r²SCAN ΔSCF predicts that an O atom (of a hydroxyl; neighbours Ga at 1.93 Å (which has 4 O), Ga at 2.17 Å (5 O); H at 0.971 Å; 0.97 Å from the defect) at interstitial H (charge +1; as a hydroxyl; nearest metals Ga at 2.4 Å, Ga at 2.7 Å, Ga at 2.7 Å, Ga at 3.4 Å and In at 3.5 Å) in amorphous 2:3:1 indium-gallium-zinc oxide (remark: a learned potential made the glass; without the cell's charged background, about 0.2 eV higher per unit of positive charge) has an O 1s core-level binding energy shift relative to the O average in the defect-free film of 2.17 eV.